Simulation summary

clean nickel (111) surface, ordered monolayer of the carboxylic acid C9H18O2 (R-COOH → RCOO* + ½ H2, R = octyl)
functional: r2SCAN+rVV10 on rev-vdW-DF2 geometries
remark: this kind of calculation missed its lab check
most stable coverage by energy per molecule (among 3.85, 4.81 and 5.5): 3.85 molecules/nm²

clean gold (111) surface, ordered monolayer of the alcohol C4H10O (R-OH → RO* + ½ H2, R = butyl)
functional: r2SCAN+rVV10 on rev-vdW-DF2 geometries
remark: this kind of calculation missed its lab check; without the herringbone reconstruction
most stable coverage by energy per molecule (among 3.92, 4.58 and 5.49): 4.58 molecules/nm²

hydroxylated m-ZrO2(-111), 4.5 bridging OH groups per nm², ordered monolayer of the silanetriol C18H40O3Si (O-H* + R-Si(OH)3 → O-Si(OH)2R* + H2O, R = octadecyl)
functional: rev-vdW-DF2
remark: this kind of calculation missed its lab check; the silanes aren't cross-linked; at one density or more, includes a rearrangement of the surface; at one density or more, protons moved, so the layer isn't quite the equation's product
preferred areal density based on per-molecule energy (2.25 versus 4.51): 2.25 molecules/nm²

clean TiN(100) surface, ordered monolayer of the alkyne C8H6 (R-C≡CH → RCC* + ½ H2, R = phenyl)
functional: rev-vdW-DF2
remark: this kind of calculation missed its lab check
most stable coverage by energy per molecule (among 3.2, 3.74 and 4.48): 3.20 molecules/nm²

pristine (110) surface of rutile SnO2, ordered monolayer of the phosphonic acid C10H6F17O3P (R-PO(OH)2 → RPO3H* + H*, R = 1H,1H,2H,2H-perfluorodecyl, H* on a surface anion)
functional: optB88-vdW on rev-vdW-DF2 geometries
remark: this kind of calculation missed its lab check; sensitive to the slab's thickness; at one density or more, a proton has passed between the heads, so the equation gives their average form; at one density or more, protons moved, so the layer isn't quite the equation's product
most stable coverage by energy per molecule (among 1.86, 2.33 and 3.11): 2.33 molecules/nm²

clean aluminum (111) surface, ordered monolayer of the amine C8H19N (R-NH2 → RNH2*, R = octyl)
functional: optB88-vdW on rev-vdW-DF2 geometries
remark: this kind of calculation missed its lab check
most stable coverage by energy per molecule (among 3.63, 4.15 and 4.84): 3.63 molecules/nm²

clean copper (110) surface, ordered monolayer of the carboxylic acid C19H38O2 (R-COOH → RCOO* + ½ H2, R = octadecyl)
functional: rev-vdW-DF2
remark: this kind of calculation missed its lab check
most stable coverage by energy per molecule (among 3.72, 4.46 and 5.58): 4.46 molecules/nm²

hydroxylated wurtzite ZnO(0001), with 5.6 bridging OH per nm², ordered monolayer of the aminosilane C10H17NSi (O-H* + R-SiMe2(NMe2) → O-SiMe2R* + HNMe2, R = phenyl)
functional: BEEF-vdW on rev-vdW-DF2 geometries
remark: this kind of calculation missed its lab check; the polar slab has an unscreened field; at one density or more, includes a rearrangement of the surface
preferred areal density based on per-molecule energy (2.22 versus 2.77): 2.22 molecules/nm²

clean tantalum (110) surface, ordered monolayer of the carboxylic acid C12H25NO2 (R-COOH → RCOO* + ½ H2, R = 11-aminoundecyl)
functional: rev-vdW-DF2
remark: this kind of calculation missed its lab check; at one density or more, a carboxylate has bent over, and binds through its carbon too
most stable coverage by energy per molecule (among 3.72, 4.35 and 5.21): 3.72 molecules/nm²

bare tetragonal SrTiO3(001), SrO-ended, ordered monolayer of the carboxylic acid C13H26O2 (R-COOH → RCOO* + H*, R = dodecyl, H* on a surface anion)
functional: rev-vdW-DF2
remark: this kind of calculation missed its lab check; at one density or more, includes a rearrangement of the surface
preferred areal density based on per-molecule energy (3.3 versus 4.95): 3.30 molecules/nm²